hydroxylated alpha-phase Al2O3 (0001) with 15.3 × 10¹⁴ bridging OH groups per cm², Al atom (bonded to 2 C and Cl, and to O of the surface) of intact adsorbed AlMe2Cl, coverage 0.73 × 10¹⁴ cm⁻²; r2SCAN ΔSCF on r2SCAN+rVV10 geometries (remark: not checked against measurements); core-level Al 2p3/2 binding-energy shift (relative to Al bonded to 2 C and Cl in gaseous AlMe2Cl): -2.91 eV; initial-state part of the Al 2p3/2 shift (relative to Al bonded to 2 C and Cl in gaseous AlMe2Cl): -1.83 eV; final-state (screening) part of the Al 2p3/2 shift (relative to Al bonded to 2 C and Cl in gaseous AlMe2Cl): -1.08 eV